Simulation summary

Formula & Space group & Case & Functional & Remark & Result \\
\hline
V$_2$ZrC$_2$ & Immm & at the lattice parameters of ZrTa$_2$C$_2$ & PBEsol+DMFT & - & largest lasting magnetic moment of any d shell in the paramagnetic regime 0.181 Bohr magnetons; largest equal-time local magnetic moment of any d shell 1.793 Bohr magnetons; quasiparticle mass enhancement 1.227 \\
AlGaSrS$_4$ & P4/nbm & at the lattice parameters of BaGaAlS$_4$ & DFT-HSE06 & - & computed minimum direct energy gap 4.038 eV \\
CaZn5Te6 & P3m1 & - & DFT-r2SCAN & - & relative permittivity ε$_r$ (electronic contribution, averaged over directions) 7.117; static refractive index n(0) averaged over directions 2.668 \\
Cd4Zn3S6Se & R3m & +1% biaxial strain in the (0001) plane & SevenNet-l3i5 (machine-learned potential) & without LO-TO splitting & maximum zone-center phonon frequency (no LO-TO splitting) 305 cm-1 \\
ScCa$_2$Se$_3$ & Immm & - & MS-PBEl & - & DOS near E$_F$ (about ±0.2 eV) 0.411 states/eV per atom \\
Sn$_3$SiO$_8$ & C2 & - & DFT-r2SCAN & doubtful & harmonic average of the effective mass of holes over crystal directions 6.204 m₀ \\
SnCuBa & P$\bar{6}$m2 & - & DFT-PBEsol & - & formation energy per atom -0.38 eV/atom \\
GaZnZr & F$\bar{4}$3m & at the lattice parameters of ZrCuGa & DFT (LDA) & - & DOS near E$_F$ (about ±0.2 eV) 0.501 states/eV per atom; mean Fermi velocity ⟨v$_F$⟩ 5.060 10⁵ m/s \\
In7As2Sb5 & R3m & - & PET-OMAD-S+D3(BJ) (machine-learned potential) & without LO-TO splitting & maximum zone-center phonon frequency (no LO-TO splitting) 216 cm-1 \\
VTiGe$_4$ & F222 & - & TM & - & DOS near E$_F$ (about ±0.2 eV) 0.414 states/eV per atom \\
Ta$_3$HfC$_2$As$_2$ & P3m1 & - & r2SCAN+rVV10 & doubtful: it includes the strain energy of another functional's geometry & formation energy per atom -0.84 eV/atom \\
La2Co4Ge3As & Amm2 & - & DFT-PBEsol & without LO-TO splitting & maximum zone-center phonon frequency (no LO-TO splitting) 279 cm-1 \\
SOI2 & P21/m & - & r2SCAN+D3(BJ) & - & lowest zone-center optical phonon frequency (negative if imaginary) 26.29 cm-1 \\
AuNiPt$_8$ & P4/m & - & MACE-MPA-0 (machine-learned potential) & - & average volume per atom 15.5 Å³/atom \\
RhVMo$_2$ & P4/mmm & at the lattice parameters of Ta$_2$VRh & rVV10 & - & DOS near E$_F$ (about ±0.2 eV) 1.244 states/eV per atom; mean Fermi velocity ⟨v$_F$⟩ 2.659 10⁵ m/s \\
Zn$_2$PdBa & R$\bar{3}$m & - & MACE-MPA-0 (machine-learned potential) & - & lowest zone-center optical phonon frequency (negative if imaginary) 28.19 cm-1 \\
NiPtGeSi & Pmm2 & - & SevenNet-0 (machine-learned potential) & without LO-TO splitting & maximum zone-center phonon frequency (no LO-TO splitting) 400 cm-1 \\
SnPdLa & P6$_3$/mmc & - & PET-MAD-S 1.6 (machine-learned potential) & doubtful: it relaxed to a cell whose proportions differ from the given one's by over 8% & formation energy per atom -0.94 eV/atom \\
Ga$_2$Ru$_3$Ta & P4/mmm & - & HISS & - & arithmetic mean of the Voigt and Reuss shear moduli 134.6 GPa; isotropic Young's modulus in the Voigt–Reuss–Hill (VRH) scheme 343.8 GPa; C11 482.2 GPa; C12 157.6 GPa; C13 149.9 GPa; C33 442.2 GPa \\
GaInCu$_2$Ti$_2$ & P$\bar{6}$m2 & - & PET-OMAD-S (machine-learned potential) & - & lowest zone-center optical phonon frequency (negative if imaginary) 25.22 cm-1 \\
LaSe$_2$ (lanthanum diselenide) & C2/m & - & DFT-HSE06 & - & computed minimum direct energy gap 2.479 eV \\
TiRh2Sn & I4/mmm & - & PET-MAD-S 1.6 (machine-learned potential) & - & C44 64.63 GPa; Poisson's ratio ν$_H$ in the Hill approximation 0.328; isotropic aggregate V$_P$ 5.161 km/s; transverse sound velocity v$_t$ of the polycrystalline aggregate 2.614 km/s; elastic Debye temperature θ$_D$ 349.3 K \\
PtCo$_4$ & I4/m & - & WC & - & computed electronic band gap 0.00 eV \\
GaSc$_2$Y$_2$N$_5$ & Immm & - & PET-OMAD-S (machine-learned potential) & - & lowest zone-center optical phonon frequency (negative if imaginary) -168.9 cm-1 \\
ZnCdGeO$_4$ & Imma & - & DFT-r2SCAN & - & computed electronic band gap 1.24 eV \\
CaAgSn3 & I4mm & on the lattice of BaAgSn3 & DFT-PBEsol & - & DOS near E$_F$ (about ±0.2 eV) 0.366 states/eV per atom \\
GaIn$_2$Ag$_3$O$_6$ & C2/m & - & DFT-r2SCAN & - & formation energy per atom -1.32 eV/atom \\
FeRh3Al2 & P4/mmm & -3% uniaxial strain along [100] & DFT-r2SCAN & - & DOS near E$_F$ (about ±0.2 eV) 0.375 states/eV per atom; spin polarisation near the Fermi level -44.48 %; largest atomic spin magnetic moment 3.435 Bohr magnetons; E$_{strained}$ − E$_{unstrained}$ 9.861 meV atom⁻¹; applied uniaxial stress (σ > 0 for tension) -8.251 GPa \\
Sb$_4$Se$_3$ & R$\bar{3}$m & under 3 GPa & r2SCAN+D3(BJ) & - & average volume per atom 26.4 Å³/atom \\
Ni2PtCo & P4/mmm & - & DFT-PBEsol & - & magnetic moment per atom 0.91 μB per atom \\
Sr2Hg2PAs & P-6m2 & - & HSE12+SOC & - & computed electronic band gap 0.00 eV \\
Ag$_3$Co$_2$ & R$\bar{3}$m & - & HISS & doubtful: it relaxed to a cell whose proportions differ from the given one's by over 8% & DOS near E$_F$ (about ±0.2 eV) 0.241 states/eV per atom; spin polarisation near the Fermi level -7.12 %; largest atomic spin magnetic moment 1.962 Bohr magnetons \\